First-principles data

A Cl atom (bonded to Zr of the surface) of intact adsorbed Si2Cl6 on hydroxyl-covered monoclinic ZrO2(-111) with a bridging OH density of 4.5 × 10¹⁴ cm⁻² (adsorbed at a surface density of 0.75 × 10¹⁴ per cm²) was studied in PBEsol ΔSCF on r2SCAN+rVV10 geometries (remark: not checked against measurements; partly dissociated, with a bond stretched by over 18%; a bond of the surface opens), where its core-level Cl 2p3/2 binding-energy shift (relative to Cl bonded to Si in gaseous Si2Cl6) equals -3.25 eV.